[BEEF-vdW] hexagonal Co5Ni [No. 189]: calculated band gap = 0.00 eV